Simulation summary

orthorhombic ordered W₀.₅Mo₀.₅Rh (Pmm2, No. 25), neutral Mo vacancy, 32-atom simulation cell by PBEsol => DOS within ~0.4 eV of E_F 0.832 states/eV per atom
rhombohedral YScSb₂ (R3̄m, No. 166), Ba substituting for Y, 1/7 substitution by r2SCAN => DOS within ~0.4 eV of E_F 0.173 states/eV per atom
orthorhombic La₄AlSn₃ (Pmm2, No. 25) by LDA => DOS within ~0.4 eV of E_F 0.843 states/eV per atom
tetragonal Ta₂NbSb (P4₂/mmc, No. 131) by HSE06 => DOS within ~0.4 eV of E_F 0.374 states/eV per atom
Hf2NiAsP (P63/mmc) by PBEsol => DOS within ~0.4 eV of E_F 0.242 states/eV per atom
TiMoSe₄, As substituting for Se (next to 1 Mo and 2 Ti) in a sheet, doped with 6.25% arsenic by HSE06 => DOS within ~0.4 eV of E_F 0.207 states/eV per atom
TaMo3S4Te4 (Pm), Bi substituting for Te (site 3 of 4), 1 in 8 by vdW-DF2 => DOS within ~0.4 eV of E_F 0.303 states/eV per atom
trigonal Zr₃PtCu₂Al₃ (P31m, No. 157), neutral Pt-on-Al antisite defect, 27-atom simulation cell by PBEsol => DOS within ~0.4 eV of E_F 0.665 states/eV per atom
6H-BaFeO₃, Na substituting for Ba (site 2 of 2), 1/6 substitution by r2SCAN => DOS within ~0.4 eV of E_F 0.171 states/eV per atom, spin polarization ratio near the Fermi energy -90.48 %, total spin magnetic moment of the cell 21 Bohr magnetons, largest single-site spin moment (m_max) 3.778 Bohr magnetons
NbW3CN3 (Cm), Mo substituting for W (next to 1 C and 5 N), 1 in 9 by r2SCAN+SOC => DOS within ~0.4 eV of E_F 0.354 states/eV per atom
TaW3Se5Te3 (P3m1), neutral Te vacancy (site 1 of 3), 48-atom cell by HSE06 (remark: doubtful: the cells may differ in a second way, such as a distortion that only some of them made, so their differences needn't come from the stated change) => DOS within ~0.4 eV of E_F 0.205 states/eV per atom
rhombohedral CuGePS (R3m, No. 160), Sn substituting for Ge, 1/13 substitution by r2SCAN => DOS within ~0.4 eV of E_F 0.088 states/eV per atom
rhombohedral Au₆InBi₅ (R32, No. 155) by TM => DOS within ~0.4 eV of E_F 0.411 states/eV per atom
Zr4GaSb (P4/mcc), Hg substituting for Ga, 1 in 4 by PBEsol => DOS within ~0.4 eV of E_F 0.717 states/eV per atom
orthorhombic Ba₃Mg₆Pt₃AgAu₂ (Fmm2, No. 42) by SCAN+rVV10 => DOS within ~0.4 eV of E_F 0.406 states/eV per atom, energy of mixing ΔE_mix (reference states: BaMg₂PtAu and BaMg₂PtAg, both in space group I4mm) 0.072 meV/atom
tetragonal Pd₉NiSn₂ (P4/mmm, No. 123), Cd substituting for Pd (site 2 of 4), doped with 5.56% cadmium by r2SCAN => DOS within ~0.4 eV of E_F 0.599 states/eV per atom, spin polarization ratio near the Fermi energy -23.92 %, largest single-site spin moment (m_max) 1.289 Bohr magnetons